According to HSE06, wurtzite GaN with 12.5% Be and 12.5% Si on the cation sublattice (zero stress, one Ga$_{36}$Be$_6$Si$_6$N$_{48}$ special quasirandom structure (SQS), single-domain) (remark: not checked against measurements) has a C11 of 380 GPa, a C12 of 130 GPa, a C13 of 96 GPa, a C33 of 392 GPa and a C44 of 107 GPa.
According to LAK + Boltzmann transport with a constant mean free path, LaRh3Ga2 in P6/mmm (r2SCAN structure) (remark: the same calculation in r2SCAN missed its lab check; may not be converged; so anisotropic that a polycrystal's value can lie far from the mean) has an ordinary Hall effect (OHE) coefficient in a weak a-axis magnetic field at 295 K (negative for electrons) of -1.02 ×10⁻¹⁰ m³/C, a low-field ordinary Hall coefficient R$_H$ at 295 K for B ∥ c of 11.2 ×10⁻¹⁰ m³/C and a direction-averaged ordinary low-field Hall coefficient R$_H$ at 295 K (negative for electrons) of 3.04 ×10⁻¹⁰ m³/C.
At the r²SCAN-D4//ωB97X-D3(BJ) level, dissociative electron ionisation of an isolated YCl$_2$(NCO) molecule into YCl$_2$⁺, neutral NCO and 2 outgoing electrons (remark: not checked against measurements) shows a thermochemical threshold at 0 K of 11.74 eV.
At the transition-state theory with Eckart tunneling on r²SCAN-D4//ωB97X-D3(BJ) level, the gas-phase addition Mo((CH3)3CN)2(N(CH3)2)2 + H2 → MoH((CH3)3CNH)((CH3)3CN)(N(CH3)2)2 (remark: not checked against measurements; may be far slower at low pressure) shows a log10 k at 100 °C (high-pressure limit, k in cm³ molecule⁻¹ s⁻¹) of -33.4, a log10 k at 200 °C (high-pressure limit, k in cm³ molecule⁻¹ s⁻¹) of -29.3, a log10 k at 300 °C (high-pressure limit, k in cm³ molecule⁻¹ s⁻¹) of -26.5 and a log10 k at 400 °C (high-pressure limit, k in cm³ molecule⁻¹ s⁻¹) of -24.5.
According to PBEsol on rescaled r²SCAN geometries, a freestanding (110) thin film (t = 0.45 nm) of tungsten in Im$\bar{3}$m (2 monolayers) has a density of states at the Fermi level of 0.962 states/(eV atom).
According to one-shot HSE06 on r²SCAN+rVV10 orbitals and geometries, a free-standing (010) slab of polar orthorhombic (Pca21) Hf$_{0.5}$Zr$_{0.5}$O$_2$ with 6 cation layers (c is the polar axis, cation planes alternate between Hf and Zr, in-plane strain +3% (biaxial), nothing adsorbed) (remark: not checked against measurements) has a surface energy γ (mean of both faces, relative to the equally strained crystal) of 1.70 J/m^2, an energy relative to the unstrained bulk monoclinic (P21/c) phase of 629.3 meV per cation and an E$_{rel}$ of the parent bulk at equal strain (ref. unstrained bulk m-phase, P21/c) of 132.5 meV per cation.
According to scalar-relativistic PBE0, the isolated neutral O–Si diatomic system (ΔE = E$_{pair}$ − ΣE_atom, lowest electronic state identified) (remark: not checked against measurements) has an E$_{int}$ at R = 0.8 Å of 69.28 eV, an E$_{int}$ at R = 0.9 Å of 36.03 eV, an E$_{int}$ at R = 1 Å of 15.72 eV, an E$_{int}$ at R = 1.1 Å of 3.935 eV, an E$_{int}$ at R = 1.2 Å of -2.620 eV and an E$_{int}$ at R = 1.3 Å of -6.019 eV.
According to HSE06, F$_\text{O}$ in o-hafnium oxide in Pca2$_1$ (O site surrounded by 3 Hf atoms averaging 2.10 Å away, m$_{tot}$(q = +1) = 0 μB, m$_{tot}$(q = 0) = 1 μB) (remark: one charge is never the lowest (negative U); such energies were too low in their lab check) has a vertical defect-to-conduction-band transition energy, initial charge 0 of 1.69 eV and a vertical PL energy, valence band hole captured by the defect at q = 0 of 4.39 eV.
At the transition-state theory on r²SCAN+rVV10 (no better than guessing on published processes) level, the initial uptake of HfCl4 after the inhibitor butylphosphonic acid (100 Pa; a full layer wherever it stays) on bare Mo(110) versus amorphous SiO2 with 4.1 OH per nm² (precursor at 10 Pa) (remark: this method missed its lab check on sticking probabilities; first steps on ideal surfaces, not a film's selectivity; one patch of a glass that a learned potential made; the limits are for a further step that takes 1 s or no time; the slab has a lower form; this approach missed its lab check on selectivity; uptake on Mo(110) is rough; uptake on SiO2 may be too high) shows a lower bound on the orders of magnitude by which uptake is faster on Mo(110) than on SiO$_2$ at 250 °C of -16.5, a lower bound on the orders of magnitude by which uptake is faster on Mo(110) than on SiO$_2$ at 350 °C of -16.6, an upper bound for the uptake rate on Mo(110) relative to that on SiO$_2$, as log10, at 250 °C of -15.5 and an upper bound for the uptake rate on Mo(110) relative to that on SiO$_2$, as log10, at 350 °C of -13.6.
According to ωB97M-V//ωB97X-D3(BJ), the gas-phase dissociation AlEtCl → AlEt + Cl (remark: not checked against measurements) has a bond cleavage energy at 0 K of 3.57 eV.
At the optB88-vdW//rev-vdW-DF2 level, CCC(C)CCHCO on the (10$\bar{1}$1) surface of ruthenium (remark: the same calculation in rev-vdW-DF2 missed its lab check) shows a formation energy relative to CH$_4$(g), H$_2$O(g) and H$_2$(g) of 8.68 eV.
At the HSE06 (partly with r²SCAN force constants) + T-matrix and Boltzmann transport level, Sn$_\text{Si}$ in zinc-blende GeSi (ordered structure, neutral charge state) (remark: the same calculation in r2SCAN missed its lab check; the real, disordered material conducts heat much less well) shows a k$_L$ (300 K, defect conc. 1e17 cm⁻³) of 132 W/m·K, a lattice component of the thermal conductivity at 300 K with 1 × 10¹⁸ defects per cm³ of 126 W/m·K, a lattice thermal conductivity κ$_l$ (300 K, 1e19 defects/cm³) of 100 W/m·K, a κ$_{ph}$ (T = 300 K, N$_{def}$ = 1 × 10²⁰ cm⁻³) of 55.1 W/m·K and a lattice thermal conductivity at 300 K for a defect concentration of 1 × 10²¹ cm⁻³ of 21.5 W/m·K.